Within PBE+U, Na3V3CrO8 in C2/m is found to have a mean atomic volume of 11.5 A^3/atom.